Task: estimate the optB88-vdW//r2SCAN+rVV10 result for the reaction C3H7Cl2OSi* + H2 → C3H8Cl2OSi + H* at a full inhibitor layer of trichloro(propyl)silane (bound by Si(nPr)Cl3 + H* → SiC3H7Cl2* + HCl; 2.7 per nm²) on amorphous Al2O3 surface bearing 7.2 OH groups per nm² (supercell area of 1.11 nm²) (remark: r2SCAN+rVV10 missed its lab check on layers' densities and losses; one patch of a glass that a learned potential made; the slab has a lower form).
Answer: activation barrier (from the adsorbed state) 2.29 eV, transition-state energy (relative to the separated reactants) 2.12 eV, reaction energy (from the separated reactants to the adsorbed products) 2.08 eV, reaction energy (from the separated reactants to the separated products) 2.64 eV and desorption energy of the gaseous product 0.57 eV

Q: What does B3LYP-D4/C-PCM give for H3PO4-mediated hydrolytic cleavage of the Si–Si bond of the silicon model cluster SiH(SiH3)2-SiH3 in water (with 3 extra explicit water molecules and 1 M etchant, via an associative route) (remark: this method missed its lab check)?
A: The Gibbs energy rise at 25 °C (between the two points that set ωB97M-V's barrier) is 170.5 kJ/mol.

Task: estimate the CCSD(T)//PBE0-D3(BJ) result for the gas-phase reaction AgCl(PMe3) → AgCl + PMe3 (remark: not checked against measurements).
Answer: bond dissociation enthalpy at 298 K 183.9 kJ/mol

Q: What does LAK on r2SCAN geometries give for interstitial H (charge 0; as H on metal; nearest metals Zn at 1.7 Å, Zn at 1.8 Å, Zn at 2.8 Å, Zn at 2.9 Å and In at 2.9 Å) in amorphous In-Zn mixed oxide with a molar In-to-Zn ratio of 1:3 (remark: not checked against measurements; a learned potential made the glass; the structure isn't a minimum in HSE06; this form is never the stable one in HSE06)?
A: The standard deviation of the whole ESR pattern from In, Ga and H hyperfine splittings is 14.5 mT, the standard deviation of the whole ESR pattern from In, Ga and H hyperfine splittings (without the nucleus that adds most) is 5.4 mT and the participation ratio of the spin (as a share of a cell of about 150 atoms) is 0.052.

Q: What does LAK on r2SCAN geometries give for an In atom (bonded to 5 O; to 6 O without the defect; 2.18 Å from the defect) at an O vacancy holding one H (charge -1; as H on metal; the missing O was bonded to 3 In and 1 Zn; nearest metals In at 1.9 Å, In at 2.2 Å, In at 2.2 Å, In at 2.4 Å and Zn at 2.9 Å) in amorphous In-Ga-Zn oxide (In:Ga:Zn = 4:2:3) (remark: such values missed their lab check, which had only other elements; a learned potential made the glass; it may ionize in a larger cell; metals trap two of the electrons, and in HSE06 such forms are almost never as stable as charge +1)?
A: The quadrupole coupling C_Q of ¹¹⁵In is 192 MHz.

Task: estimate the PW6B95-D3(BJ)//ωB97X-D3(BJ) result for the product complex of the gas-phase ligand exchange InF3 + Al(CH3)3 → In(CH3)F2 + Al(CH3)2F (singlet) (remark: not checked against measurements).
Answer: enthalpy at 298 K relative to the separated reactants -362.3 kJ/mol

Q: What does PW6B95-D3(BJ)//ωB97X-D3(BJ) give for gaseous Ir(SiH2Cl)Cl2 (remark: the singlet is spin-contaminated, so the true gap may be twice this; strong spin-orbit coupling is left out)?
A: The energy of the singlet relative to the triplet is 18.3 kJ/mol.

Task: estimate the r2SCAN-D4//ωB97X-D3(BJ) result for the gas-phase EI fragmentation pathway TeCl2 + e⁻ → TeCl + Cl⁺ + 2e⁻ (remark: not checked against measurements).
Answer: thermochemical threshold energy at 0 K 15.59 eV

Task: estimate the r2SCAN+rVV10 result for an isolated GaN(10-10) slab of 7 cation planes built from the P6_3mc wurtzite phase (before adsorption) (remark: not checked against measurements).
Answer: surface stress along the cell's 3.19 Å edge (positive if tensile) -2.10 N/m, surface stress perpendicular to the cell's 3.19 Å edge (positive if tensile) -1.24 N/m and magnitude of the shear surface stress along the cell's 3.19 Å edge 0.00 N/m

Q: What does optB88-vdW//rev-vdW-DF2 give for Pt2Al3 (P-3m1)?
A: The harmonic enthalpy of formation at 298 K is -1.024 eV/atom.

Task: estimate the ωB97M-V//ωB97X-D3(BJ) result for the gas-phase dissociation InMe2(NMe3) → InMe(NMe3) + CH3 (remark: not checked against measurements).
Answer: bond dissociation energy at 0 K 1.33 eV

Q: What does a collision-limit estimate on ωB97M-V//PBE0-D3(BJ) give for the gas-phase reaction Ti(vinyl)(NMe2)3 → Ti(NMe2)3 + vinyl (remark: not checked against measurements)?
A: The log10 of an upper bound on the high-pressure rate constant in s⁻¹ (200 °C) is -14.3, the log10 of an upper bound on the high-pressure rate constant in s⁻¹ (300 °C) is -8.6 and the log10 of an upper bound on the high-pressure rate constant in s⁻¹ (400 °C) is -4.5.

Task: estimate the RPBE//rev-vdW-DF2 result for the reaction RuCp2* → Ru(cyclo[CCHCHCHCH])(Cp)* + H* on Ru(10-11) (remark: the reactant is unbound in this method, so this means little).
Answer: activation barrier from the adsorbed reactant 0.53 eV

Q: What does optB88-vdW//rev-vdW-DF2 give for the surface dissociation step C2H5* + * → CH3CH* + H* on Al/Ni-terminated NiAl(110) (remark: the same calculation in rev-vdW-DF2 missed its lab check)?
A: The activation barrier from the adsorbed reactant is 0.88 eV.

Q: What does optB88-vdW//r2SCAN+rVV10 give for the reaction [CH3S]* + HfCp(NMe2)3 → NMe2* + [CH3S]Hf(C5H5)(NMe2)2 (HfCp(NMe2)3 = (cyclopentadienyl)tris(dimethylamido)hafnium) at a full inhibitor layer of methanethiol (bound by MeSH + OH* → CH3S* + H2O; 3.3 per nm²) on amorphous HfO2 surface bearing 6.7 OH groups per nm² (supercell area of 1.19 nm²) (remark: not checked against measurements; from a constrained structure, not a true saddle; one patch of a glass that a learned potential made; the true top may be higher)?
A: The transition-state energy (relative to the separated reactants) is -0.56 eV and the activation barrier (from the adsorbed state) is 0.70 eV.

Task: estimate the r2SCAN+rVV10 result for one He atom on free-standing monolayer h-BN with a six-atom hole (one ring) whose 6 rim atoms each carry one H (at the top of the permeation barrier).
Answer: distance from the sheet's mid-plane 0.06 Å, lateral distance from the defect's centre 0.12 Å, Bader charge of He -0.03 e, shortest distance from the guest He to the sheet's H 1.91 Å, widening of the opening (mean in-plane move of the nearest atoms away from the guest) 0.05 Å and largest displacement of an atom of the sheet 0.98 Å

Task: estimate the r2SCAN+rVV10 result for (Al, Nb)-codoped t-HfO2 (P42/nmc) with dopants on 6.25% and 6.25% of cation sites, respectively (polar-phase (001) in-plane lattice, ε_∥ = +2%, this phase in its lowest-energy epitaxial orientation, single quasirandom Hf28Al2Nb2O64 supercell) (remark: the tetragonal cell is distorted, and is tetragonal only on average).
Answer: effective coordination number of O 2.9 and mean bond length of O 2.081 Å

Q: What does DFT-r2SCAN give for the recoil ejection of F from the surface of initially clean TiN(100) surface with F added to a coverage of 8.4 × 10¹⁴ cm⁻² (primary knock-on atom F in the topmost position, 1 F–Ti bond to the slab, directed along the normal toward vacuum, 0.71 nm² cell, 0 K) (remark: not checked against measurements)?
A: The frozen-atom removal energy (to take neutral F far away with every atom frozen) is 5.78 eV.

Q: What does ωB97M-V/SMD//B3LYP-D4 give for the aqueous cleavage of the Si-N bond of Si(CH2SiH3)(OH)2-NHSiH3 (a cluster model of SiCN) by H3PO4 (3 further explicit waters, etchant at 1 mol/L, associative path) (remark: this method missed its lab check)?
A: The electronic energy of the reactant complex relative to the separated reactants is -54.2 kJ/mol, the electronic energy of the first transition state relative to the separated reactants (Si-O forms) is -41.2 kJ/mol, the electronic energy of the intermediate relative to the separated reactants (adduct) is -69.6 kJ/mol, the electronic energy of the second transition state relative to the separated reactants (Si-N breaks) is -62.7 kJ/mol and the electronic energy of the product complex relative to the separated reactants is -118.3 kJ/mol.

Task: estimate the r2SCAN+rVV10 result for ytterbium-doped tetragonal ZrO2 (space group P42/nmc) with Yb on 6.25% of its cation sites and compensating vacancies on 1.56% of its O sites (0 GPa, Zr30Yb2O63 quasirandom supercell, single configuration).
Answer: mean Bader charge of Yb 2.24 e, mean Bader charge of Zr 2.70 e and mean Bader charge of O -1.35 e

Q: What does r2SCAN+rVV10 give for the short-circuited IrO2(101)/wz-GaN(0001)/IrO2(101) heterostructure with each electrode terminated by its O plane (8 cation planes thick, rutile IrO2 strained to fit the film, single domain, planes counted from the interface that the polarization points away from) (remark: not checked against measurements; the electrode is strained by up to 5.6%; an interface reacted)?
A: The density of states at the Fermi level in cation plane 7 is 0.0071 per eV per cation and the density of states at the Fermi level in cation plane 8 is 0.036 per eV per cation.

Task: estimate the scalar-relativistic Hartree-Fock result for the helium–magnesium neutral-atom pair in isolation (lowest potential curve found, separated-atom asymptote set to zero) (remark: not checked against measurements).
Answer: interaction energy (0.6 Å apart) 64.85 eV, interaction energy (0.7 Å apart) 41.40 eV, interaction energy (0.8 Å apart) 26.41 eV, interaction energy (0.9 Å apart) 17.01 eV, interaction energy (1 Å apart) 11.15 eV and interaction energy (1.1 Å apart) 7.488 eV

Task: estimate the rev-vdW-DF2 result for complex of Cr_W and a nearby H adatom in unsupported monolayer 2H-WS2 (remark: not checked against measurements).
Answer: binding energy (positive if they attract) (between neutral defects) 0.72 eV

Task: estimate the LAK on r2SCAN geometries result for an O atom (bonded to 2 In and 2 Zn at 1.97 to 2.20 Å) (the higher in coupling of 2 such) in amorphous In-Zn mixed oxide with a molar In-to-Zn ratio of 1:2 (defect-free quenched configuration #1) (remark: such values missed their lab check; a learned potential made the glass).
Answer: quadrupole coupling C_Q of ¹⁷O 1.98 MHz